| Compound | Symmetry | System | Functional | Result | measured |
|---|---|---|---|---|---|
| Ba4Mg3CoF16 | Cm | - | PBE+U | cell parameter a 18.98 Å; b lattice parameter 4.155 Å; lattice parameter c 11.85 Å; lattice parameter β (conventional cell) 128.5 degrees | - |
| orthorhombic TiMnSrSe$_4$ | Imma, orthorhombic | (001) in-plane biaxial strain of -1.5% | GGA-PBEsol | cell parameter a 7.581 Å; b lattice parameter 7.791 Å; lattice parameter c 11.68 Å; theoretical density 4.876 g/cm^3; ⟨d$_{NN}$⟩ 2.548 Å; distance from titanium to the closest atom in its first coordination shell 2.522 Å | - |
| L12 Ga$_3$Sc | - | - | GGA-PBE | cell parameter a 4.124 Å; theoretical density 6.016 g/cm^3; ⟨d$_{NN}$⟩ 2.916 Å | a = 4.095 Å (AuCu3 type) |
| rhombohedral NbBGe$_2$ | R3m, rhombohedral | P = 10 GPa | GGA-PBEsol | cell parameter a 3.118 Å; lattice parameter c 20.01 Å; theoretical density 7.361 g/cm^3; ⟨d$_{NN}$⟩ 2.326 Å; distance from boron to the closest atom in its first coordination shell 2.176 Å; maximum distance from B to its first-shell neighbors 2.247 Å | - |
| monoclinic NiIr$_2$TiSi$_4$ | Pm, monoclinic | - | GGA-PBE | cell parameter a 4.833 Å; b lattice parameter 3.776 Å; lattice parameter c 6.316 Å; theoretical density 8.806 g/cm^3; ⟨d$_{NN}$⟩ 2.354 Å; lattice parameter β (conventional cell) 99.30 degrees | - |
| cubic GaSb | - | - | GGA-PBEsol | cell parameter a 6.111 Å; theoretical density 5.573 g/cm^3; ⟨d$_{NN}$⟩ 2.646 Å | a = 6.096 Å (zincblende, 298 K), density = 5610 kg/m³ (zincblende, 298 K) |
| tetragonal RuMoRbAs$_2$ | I$\bar{4}$m2, tetragonal | +2.4% [110] uniaxial strain | GGA-PBE | cell parameter a 3.919 Å; lattice parameter c 15.40 Å; theoretical density 6.074 g/cm^3; ⟨d$_{NN}$⟩ 2.738 Å; distance from rubidium to the closest atom in its first coordination shell 3.520 Å; maximum distance from Rb to its first-shell neighbors 4.321 Å | - |
| trigonal LiAg$_2$Cl$_2$Br | P3m1, trigonal | - | GGA-PBEsol | cell parameter a 3.847 Å; lattice parameter c 9.402 Å; theoretical density 5.148 g/cm^3; ⟨d$_{NN}$⟩ 2.678 Å; distance from chlorine to the closest atom in its first coordination shell 2.590 Å; maximum distance from Cl to its first-shell neighbors 2.743 Å | - |